DFT results

crystal	space group	method	shear modulus [GPa]	Young's modulus [GPa]
triclinic AgCd3(H2PO3)8·4H2O	P1, triclinic	r2SCAN+rVV10	16	43